Calculated properties

| compound | space group | functional | result |
|---|---|---|---|
| SrBaSi2 | #26 | DFT-r2SCAN | plasma energy 1.69 eV; v_F,rms 4.08 ×10⁵ m/s; ρ_0 × λ 74.7 ×10⁻¹⁶ Ω m²; lowest plasma frequency ω_p 1.12 eV; maximum plasma frequency 2.27 eV; ρλ along the most favorable axis 46.7 ×10⁻¹⁶ Ω m² |
| Bi5HfLa3 | #193 | r²SCAN+rVV10 | average La Bader charge 1.45 e; average Hf Bader charge 1.27 e; average Bi Bader charge -1.12 e |
| YNa2IO6 | #14 | r²SCAN shifted to the HSE06 gap | static index of refraction (electronic only) 1.79; electronic dielectric constant 3.19; refractive index at 589 nm 1.81; long-wavelength birefringence 0.002; optical anisotropy Δn (589 nm) 0.002; V-number 45 |
| PdRhMgSc | #216 | DFT-r2SCAN | average Sc Bader charge 1.60 e; average Mg Bader charge 1.57 e; average Rh Bader charge -1.68 e; average Pd Bader charge -1.48 e |
| Y5PdS4 | C2/m | DFT-r2SCAN | ħω_p (intraband, unscreened) 2.82 eV; lowest unscreened intraband plasma energy over electric-field directions 1.95 eV; first (lowest) plasmon energy 12.85 eV; plasmonic quality factor −ε_1/ε_2 at 633 nm 0.59; solar energy absorption of an opaque layer 45 %; luminous transmittance T_lum for a 10 nm thin film 52 % |
| ScBa3As3 | #14 | r²SCAN+rVV10 | energy above the convex hull 0.0 meV/atom; cohesive energy per atom 4.30 eV atom⁻¹; D_calc 4.66 g/cc |
| Cr3Ni12Zn | P4/mmm | DFT-r2SCAN | E_f -0.02 eV atom⁻¹ |
| CuNiTiSc | #216 | DFT-r2SCAN | lightness (L*) 67; a* (CIELAB colour) 13; yellowness (b*) -4; CIELAB chroma 13 |
| Ta2O5 (tantalum(V) oxide) | #12 | DFT-r2SCAN | E(VB) − E(VB−1) 0.15 eV |
| Au2LaSi | #63 | DFT-r2SCAN | La 5d orbital occupancy per atom 2.3; occupied La 5d band centre relative to E_F -2.94 eV; La 4f orbital occupancy per atom 0.2; occupied La 4f band centre relative to E_F -2.30 eV; Au 5d orbital occupancy per atom 9.5; occupied Au 5d band centre relative to E_F -5.01 eV |
| Sr2YMoO6 | C2/m | r²SCAN+U | Néel temperature T_N 19 K; mean-field critical temperature 43 K; Weiss constant θ -41 K; spin wave (SW) bandwidth W_SW 23 meV; speed of the fastest magnons 16 km s⁻¹; magnon velocity (minimum) 1.4 km s⁻¹ |
| Pd7Rh | #225 | DFT-r2SCAN | stiffness coefficient c11 238 GPa; stiffness coefficient c12 159 GPa; stiffness coefficient c44 88.5 GPa |
| Al2ZnLa4 | #166 | DFT-r2SCAN | theoretical band gap 0.00 eV |
| Pb8ZnB6O18 | #148 | DFT-r2SCAN | avg. Bader vol. (Pb) 25.0 Å3; avg. Bader vol. (Zn) 8.9 Å3; avg. Bader vol. (B) 1.6 Å3; avg. Bader vol. (O) 14.8 Å3 |
| BiTb2O2 | #139 | DFT-r2SCAN | absorption cross section per unit volume of a small sphere in water from 400 to 700 nm 27 μm²/μm³; absorption cross section per unit volume of a small sphere in water from 700 to 1350 nm 3.3 μm²/μm³ |
| MgHgO2 | C2/c | DFT-HSE06 | theoretical band gap 3.31 eV |